Simulation summary

Within r2SCAN on r2SCAN+rVV10 geometries, a surface Hf atom (bonded to 5 F and O, and to Cl of the adsorbate; 1.8 Å below the adsorbate-free surface's top heavy atom) beside intact adsorbed ZrCl4 on amorphous HfO2 surface at a coverage of 6.7 F atoms per nm² (areal coverage of 0.84 per square nanometer) (remark: one small patch, and a learned potential made the glass; the surface is metastable, as it has a lower form; a bond of the surface opens) is found to have a Hf Bader charge (ground state) of 2.73 e and a Bader charge of Hf with the core hole (hole charge included) of 2.93 e.